[HSE06] BN [F-43m], Be on B's site next to Mg on B's site, charge -1, spin 1/2, about Cs symmetry, nucleus: B with 4 N at 1.53 to 1.57 Å, 2.75 Å from the atom with the most spin, mean of 2 alike (remark: in a test radical the isotropic part was over 25% off the all-electron value): principal ¹¹B hyperfine coupling constant of smallest magnitude = -3.84 MHz, principal ¹¹B hyperfine coupling constant with the second-largest absolute value = -5.63 MHz, largest-magnitude principal value of the ¹¹B hyperfine tensor = -6.87 MHz, core-polarization contribution to the ¹¹B isotropic hyperfine coupling constant = 0.60 MHz
[DD-r2SCAN] CaF₂ [Fm-3m], O-on-F substitution adjacent to a F self-interstitial, energetically preferred configuration in each charge state (remark: not checked against measurements): Ω_rel for q = -1 with EF at the valence-band maximum = 10.0 Å^3, V_rel (q = -1, EF = CBM) = -1.3 Å^3
[ωB97M-V/C-PCM//B3LYP-D4] Si-O hydrolysis step in acidic wet etching of SiO₂ (modeled by the SiF₃-OSi(OH)₃ cluster) with aqueous H₃O⁺, 4 additional explicit water molecules, 1 M etchant, associative mechanism (remark: this method missed its lab check; probably too high, as the hydronium must stay beside the bond): maximum Gibbs energy rise from the reactants or any minimum to a later transition state at 25 °C = 67.9 kJ mol⁻¹, log10 of the Eyring rate constant per bond (s⁻¹) at 25 °C and 1 M etchant = 0.9
[HISS] ZnGaInO₄ [P2/m], N-on-O substitution adjacent to a Zn-site vacancy, cation-ordered model, O sublattice site surrounded by 2 Ga + 2 Zn at 1.99 Å on average, spin moment 1 μB at charge +2 and 2 μB at charge +1, higher-energy local minimum at charge +2 (remark: the same atoms are lower as another defect; such values missed their lab check): reorganisation energy λ for q = +2, starting at the q = +1 equilibrium geometry = 1.90 eV, Huang–Rhys factor on the q = +2 potential energy surface, starting from the q = +1 structure = 80, ħω_eff, charge state q = +2, along the +2/+1 configuration coordinate = 21 meV, reorganisation energy λ for q = +1, starting at the q = +2 equilibrium geometry = 2.04 eV, Huang–Rhys factor on the q = +1 potential energy surface, starting from the q = +2 structure = 71, ħω_eff, charge state q = +1, along the +2/+1 configuration coordinate = 26 meV
[RPBE] VN [Fm-3m] (remark: in r2SCAN the structure is unstable, or nearly so, even before it's strained): lattice constant a = 4.141 Å; vs observed: a = 4.13 Å (NaCl type)
[r2SCAN on r2SCAN+rVV10 geometries] surface-hydroxylated m-ZrO₂(-111) (4.5 OH_br/nm²), F atom (bonded to B) of intact adsorbed BF3, surface coverage 0.75 nm⁻² (remark: a bond of the surface opens): net Bader charge of the fluorine atom in the ground state = -0.85 e, net Bader charge of the core-ionized fluorine atom, core-hole charge included = -0.01 e, adsorbate's uptake of Bader electrons in response to core ionisation (overstates the charge transfer) = 0.14
[rev-vdW-DF2 on r2SCAN+rVV10 geometries] a-GeS₂, one H2O molecule, min.-energy site, 1 cell, d(center–nearest atom) = 2.41 Å in pristine glass, min. contact d(H···S) = 2.14 Å (remark: not checked against measurements; a learned potential made the glass; bonds of the glass change): ΔE_sol (free gas → dissolved state, negative if exothermic) = -0.50 eV
[ωB97X-D3(BJ)] the gas-phase oxidative addition Rh(Me-amd)(CO)2 + Si2H6 → Rh(Me-amd)(SiH3)2(CO)2, Me-amd: N,N'-dimethylacetamidinate: entropy of reaction at 298 K and 1 bar = -161.7 J/(mol K), zero-point energy correction to the reaction enthalpy = 6.6 kJ mol⁻¹
[r²SCAN] amorphous In-Ga-Zn-O (In:Ga:Zn = 2:1:1), In atom (with a share of the trapped electrons; neighbours O at 2.20, 2.20, 2.25, 2.29 and 2.37 Å; nearest metal In at 2.78 Å; 3.38 Å from the defect) at interstitial H (charge -1; as a hydroxyl; nearest metals In at 2.4 Å, Ga at 2.5 Å, In at 2.8 Å, In at 2.8 Å and In at 3.2 Å) (remark: such values missed their lab check, which had only other elements; a learned potential made the glass; it may ionize in a larger cell; metals trap two of the electrons, and in HSE06 such forms are almost never as stable as charge +1; includes a lasting rearrangement of the glass): QCC C_Q for In-115 = -306 MHz, quadrupolar asymmetry = 0.55
[LAK on r2SCAN geometries] amorphous In-Ga-Zn-O (In:Ga:Zn = 3:1:1), Zn atom (neighbours O at 1.93, 1.96 and 2.03 Å; H at 1.75 Å; nearest metal Ga at 2.89 Å; 1.75 Å from the defect) at an O vacancy with one H 2.2 Å away (charge 0; as H on metal; the missing O was bonded to 2 In and 1 Ga; the metals nearest to the vacant site are In at 1.7 Å, Ga at 1.9 Å, In at 2.9 Å, Zn at 3.2 Å and In at 3.4 Å) (remark: not checked against measurements; a learned potential made the glass; it may ionize in a larger cell; the isotropic part lacks core polarization; this form is never the stable one in HSE06): isotropic value of the ⁶⁷Zn hyperfine A tensor = 49.8 MHz, principal ⁶⁷Zn HFCC (smallest in magnitude) = 45.1 MHz, intermediate-magnitude principal component of the zinc-67 hyperfine interaction = 45.6 MHz, largest-magnitude principal component of the zinc-67 hyperfine interaction = 58.6 MHz
[binary-encounter-Bethe (BEB) theory on G0W0 levels//ωB97X-D3(BJ)] gaseous BS, name: boron monosulfide (remark: not checked against measurements): total ionization cross section at an incident electron energy of 12 eV = 0.180 Å², total ionization cross section at an incident electron energy of 15 eV = 1.13 Å², total ionization cross section at an incident electron energy of 20 eV = 2.63 Å², total ionization cross section at an incident electron energy of 30 eV = 4.43 Å², total ionization cross section at an incident electron energy of 50 eV = 5.58 Å², total ionization cross section at an incident electron energy of 70 eV = 5.63 Å²
[ωB97X-D3(BJ)] vapor-phase conversion of Rh(CH₂CHCH₂)(CO)₂ into RhH(CH₂CHCH₂)(GeH₃)(CO)₂ via GeH₄ oxidative addition (remark: a species has a lower, rearranged form): Ge···H distance for the cleaved bond in the product = 2.45 Å, Ge–H Mayer bond order in the product (broken bond) = 0.08, d(Rh–Ge) of the new bond in the product = 2.42 Å, Mayer bond order of the new Rh-Ge bond in the product = 0.80, d(Rh–H) of the new bond in the product = 1.58 Å, Mayer bond order of the new Rh-H bond in the product = 0.80